Computed values

MgAu11 in Cmmm, orthorhombic; r2SCAN meta-GGA; heat of formation -0.14 eV/atom